Computed values

Task: estimate the r2SCAN with HSE06 band edges result for the point defect Cl(O) in Bi2Al4O9 (Pbam) (Wyckoff position 2d (0, 0.5, 0.5)) (remark: further charges may be stable).
Answer: emission FWHM at 300 K for hole capture in charge state 0 0.59 eV

Q: What does DFT-HSE06 give for the Ga(Si)-Sn(Si) associate in alpha-quartz SiO2 (P3_221)?
A: The binding energy of the complex for Ga(Si) (q = 0) + Sn(Si) (q = 0) -> (Ga(Si)–Sn(Si)) (q = 0) (> 0 is attractive) is 0.16 eV and the binding energy of the complex for Ga(Si) (q = -1) + Sn(Si) (q = 0) -> (Ga(Si)–Sn(Si)) (q = -1) (> 0 is attractive) is -0.05 eV.

Task: estimate the r2SCAN with HSE06 band edges result for Ga on Si's site in Ga4SiO8 (C2/m) (remark: further charges may be stable).
Answer: ZPL position for electron capture by a center of charge 0 3.33 eV, reorganization energy for electron capture by the q = 0 defect 1.34 eV, average phonon energy ⟨ħω⟩ for electron trapping at a defect of charge 0 68 meV, lower limit on the Huang–Rhys factor for electron capture by a center of charge 0 19.7, classical barrier height Eb for radiationless electron capture at defect charge 0 0.74 eV and emission maximum assuming radiative electron capture by a center of charge 0 2.00 eV

Task: estimate the DFT-HSE06 result for the S(As)-Te(As) associate in GaAs (remark: shallow levels aren't counted).
Answer: highest stable charge state 2 e

Q: What does DFT-r2SCAN give for the (10-11) surface of AgZnAl2 (R-3m) (ending in Al over Ag)?
A: The vacuum work function is 4.32 eV.

Task: estimate the r2SCAN with HSE06 band edges result for Al on Mg's site in Mg4Nb2O9 (P-3c1) (site 4d at 1/3 2/3 0.31) (remark: further charges may be stable).
Answer: ε(0/+) − Ev 4.25 eV and Ec − ε(0/+) 1.02 eV

Q: What does DFT-r2SCAN give for the (110) surface of IrF4 (Fdd2) (ending in half a plane of F over half a plane of F and F)?
A: The specific surface energy is 0.61 J m⁻².

Q: What does DFT-r2SCAN give for the (100) surface plane of GdP5 (P2_1/m) (half a layer of Gd termination above 3 P, 2 P, 2 P, 3 P, 2 Gd and 3 P)?
A: The half the trace of the surface stress tensor (tensile positive) is -1.7 N/m.

Q: What does DFT-r2SCAN give for the (10-10) surface plane of Ba3In2Al3 (P6_3/mmc) (2 Al termination above Al)?
A: The vacuum work function is 3.17 eV.

Q: What does r2SCAN+rVV10 give for the (001) surface plane of CsSeCN (Pnma) (Se termination above Cs)?
A: The specific surface energy is 0.21 J m⁻².

Q: What does DFT-HSE06 give for the (01-1) surface plane of CuC2NH2Br (P-1) (H termination above Br, from the bulk band edges)?
A: The E_vac − E_CBM is 3.38 eV.

Q: What does r2SCAN with HSE06 band edges give for the point defect H(i) in ordered In0.5Al0.5N (I-42d) (defect formation energy minimized over growth conditions)?
A: The formation energy ΔEf with the Fermi level at the center of the bandgap is 0.76 eV.

Q: What does PBE0 give for the Be(B)-H(i) associate in h-BN?
A: The ε(2−/0) − Ev is 4.60 eV.

Q: What does r2SCAN with HSE06 band edges give for the point defect W(i) in Sc6WO12 (R-3) (remark: further charges may be stable)?
A: The no. of unpaired electrons for defect charge +6 is 0.00, the no. of unpaired electrons for defect charge +4 is 0.00, the no. of unpaired electrons for defect charge +3 is 1, the no. of unpaired electrons for defect charge +2 is 2 and the no. of unpaired electrons for defect charge 0 is 0.00.

Task: estimate the PBE0 result for the Ge(La)-Hf(La) associate in A-type La2O3 (remark: the host may rearrange around Ge_La–Hf_La(-2)).
Answer: binding energy of the complex for Ge(La) (q = -3) + Hf(La) (q = +1) -> (Ge(La)–Hf(La)) (q = -2) (> 0 is attractive) 0.82 eV

Task: estimate the DFT-HSE06 result for Se on Al's site in ZnAl2Se4 (I-4) (site 2b at 0 0 0.5).
Answer: ε(0/+) − Ev 1.13 eV, Ec − ε(0/+) 2.16 eV, ε(−/0) − Ev 1.68 eV, Ec − ε(−/0) 1.61 eV, ε(2−/−) − Ev 2.77 eV and Ec − ε(2−/−) 0.53 eV